Calculated properties

Within DFT-r2SCAN, Cd5SnSe4Te2 in Pmm2 is found to have a volumetric mass density of 6.693 g/cm^3, a mean distance to the closest neighbouring atom of 2.911 Å, a lattice constant a of 3.708 Å, a unit cell dimension b of 12.02 Å, a c-axis length of 6.966 Å and an average Cd-site bond length (6 nearest neighbors) of 2.967 Å.

Within DFT-PBEsol, Pu2Rh2In in P4/mbm (+3% shear strain between [110] and [001]) is found to have a mean distance to the closest neighbouring atom of 2.768 Å, a distance from plutonium to the closest atom in its first coordination shell of 2.726 Å and a maximum first-shell bond length around plutonium of 2.957 Å.

Within DFT-HSE06, Ruddlesden–Popper Sr3Ru2O7 in I4/mmm (+3.6% [110]/[001] shear strain) is found to have a N(E) within ~0.4 eV of E_F of 0.170 states/eV per atom, a spin polarisation of the electronic states near the Fermi level of -96.73 %, a maximum local spin moment of 1.253 μ_B, an elastic strain energy of 3.684 meV per atom and a shear component of the stress tensor of 2.516 GPa.

C28H18N6 in P-1 was studied in rVV10, where its calculated E_gap equals 0.15 eV.

MnGeO4 in C2/m was studied in r²SCAN+rVV10, where its V/N equals 10.6 Å^3/atom.

ordered Zr0.5Ti0.5Se2 in P2/m (uniaxial ε_[010] = -3%, ε_⊥ = 0) was studied in HSE06+D3(BJ), where its calculated E_gap equals 0.00 eV.

Within DFT-r2SCAN, Nb2Co2GeTi in Pmc2_1 is found to have an enthalpy of formation of -0.16 eV atom⁻¹.

Cs2CuF4 in I4/mmm was studied in r²SCAN+SOC, where its total magnetic moment per atom equals 0.14 μB/atom.